DFT results

| Formula | Space group | System | Theory | Calculated bandgap energy [eV] |
|---|---|---|---|---|
| epsilon-NiIn | P6/mmm | - | HSE06 hybrid DFT | 0.00 |
| W3MoC2Si2 | P3m1 | - | HSE06 hybrid DFT | 0.00 |
| CsRb2NbSe3Te | Cm | +3% uniaxial strain along [010], other dimensions held | HISS | 2.92 |
| scandium indium gallium nitride Sc2InGaN4 | Cm | - | GW (G0W0 from HSE06) | 2.69 |
| lithium thallium gallium telluride Li2TlGaTe4 | I-4 | -2% axial strain in the [001] direction | HSE06 hybrid DFT | 1.65 |
| gold zinc germanide Au2ZnGe | Fm-3m | - | rSCAN | 0.00 |
| anti-K2NiF4-type Ca4Bi2O | - | shear strain of +1.5% between the [100] and [001] directions | r2SCAN+D3(BJ)-ATM | 1.14 |
| Ag2AuSn2 intermetallic | P3m1 | under 3 GPa | r2SCAN meta-GGA | 0.00 |